CuVF6 in P21/c by r²SCAN+U => maximum atomic magnetic moment μ_max 0.85 μB, magnetization 0.00 T, energy gain of the FM state over the most stable alternative spin configuration -43 meV per magnetic atom
U3Ir4Ge4 in Immm by r²SCAN => maximum atomic magnetic moment μ_max 2.21 μB, magnetization 0.00 T, absolute value of the spin polarization at EF 0.0 %, energy gain of the FM state over the most stable alternative spin configuration -30.8 meV per magnetic atom
Pb2Mn7O9 in Amm2 by r²SCAN+U (remark: the magnetic order is undecided) => maximum atomic magnetic moment μ_max 4.00 μB, magnetization 0.21 T, energy gain of the FM state over the most stable alternative spin configuration -159 meV per magnetic atom
UVSe3 in Pnma by r²SCAN => maximum atomic magnetic moment μ_max 2.26 μB, magnetization 0.52 T, energy gain of the FM state over the most stable alternative spin configuration 25 meV per magnetic atom